Task: estimate the r2SCAN result for Ca$_4$PdAg (No. 15).
Answer: interband ε2 (0.5 eV) 90, interband ε2 (0.75 eV) 52, interband ε2 (1 eV) 28, interband ε2 (1.25 eV) 19, interband ε2 (1.5 eV) 13 and interband ε2 (2 eV) 5.8

Q: What does r2SCAN+rVV10 give for U(P$_2$S$_6$)$_2$ (No. 88)?
A: The mean Bader charge (U) is 2.17 e, the mean Bader charge (P) is 1.61 e and the mean Bader charge (S) is -0.72 e.

Q: What does r2SCAN+rVV10 give for CrTe$_5$ (No. 10)?
A: The states at Fermi level with spin-orbit coupling is 0.26 per eV per atom.

Task: estimate the r2SCAN result for Ba$_3$YTc$_2$O$_9$ (No. 194).
Answer: electrons per atom (filled shells, O 2p) 5.0 and band centre from the Fermi level (filled shells, O 2p) -3.50 eV